Computed values

We ran r2SCAN+U+rVV10 on Mn$_2$As$_3$O$_6$Br (P2/c) and found that its mass per unit volume is 4.42 g cm⁻³ and its signed distance to the hull of all other phases (positive above) is -16 meV per atom.

We ran r2SCAN meta-GGA on LuPr$_{15}$I$_{16}$O$_{80}$ (C2) and found that its mass per unit volume is 5.61 g cm⁻³ and its signed distance to the hull of all other phases (positive above) is 59 meV per atom.

When Hf$_3$Li$_4$S$_8$ (R-3m) is calculated with r2SCAN+rVV10, the mass per unit volume is 4.93 g cm⁻³, the signed distance to the hull of all other phases (positive above) is 76 meV per atom and the cohesive energy per atom is 5.10 eV atom⁻¹.

We ran r2SCAN meta-GGA on ZrLa$_2$O$_5$ (Pnma) and found that its mass per unit volume is 5.65 g cm⁻³ and its cohesive energy per atom is 7.21 eV atom⁻¹.

When C14 Mn$_2$Nb (without spin polarization) is calculated with r2SCAN meta-GGA, the mass per unit volume is 8.69 g cm⁻³, the cohesive energy per atom is 4.14 eV atom⁻¹ and the N(E$_F$) is 1.526 per eV per atom.

When HfCs$_2$O$_3$ (Cmcm) is calculated with r2SCAN+rVV10, the mass per unit volume is 6.46 g cm⁻³, the signed distance to the hull of all other phases (positive above) is -81 meV per atom and the cohesive energy per atom is 5.56 eV atom⁻¹.

When PbFCl-type PrOCl (P4/nmm) is calculated with r2SCAN+rVV10, the mass per unit volume is 5.66 g cm⁻³ and the signed distance to the hull of all other phases (positive above) is -210 meV per atom.

When Zn$_2$Mg$_6$Ba (P4/mmm) is calculated with r2SCAN meta-GGA, the mass per unit volume is 3.12 g cm⁻³, the signed distance to the hull of all other phases (positive above) is 28 meV per atom, the cohesive energy per atom is 1.79 eV atom⁻¹ and the N(E$_F$) is 0.49 per eV per atom.

We ran r2SCAN+rVV10 on Sn$_3$Te$_2$Se (P-3m1) and found that its mass per unit volume is 6.34 g cm⁻³, its signed distance to the hull of all other phases (positive above) is 18 meV per atom, its cohesive energy per atom is 3.32 eV atom⁻¹ and its N(E$_F$) is 0.01 per eV per atom.

We ran r2SCAN meta-GGA on ScAgIn (P-62m) and found that its mass per unit volume is 6.96 g cm⁻³, its signed distance to the hull of all other phases (positive above) is 78 meV per atom, its cohesive energy per atom is 3.43 eV atom⁻¹ and its N(E$_F$) is 0.56 per eV per atom.

When Gd3FeO6 (Cmc21) is calculated with r2SCAN+U, the mass per unit volume is 7.45 g cm⁻³ and the signed distance to the hull of all other phases (positive above) is 9 meV per atom.

When AlHg$_2$AgTe$_4$ (I-42m) is calculated with r2SCAN+rVV10, the mass per unit volume is 6.69 g cm⁻³, the signed distance to the hull of all other phases (positive above) is 2 meV per atom and the cohesive energy per atom is 2.56 eV atom⁻¹.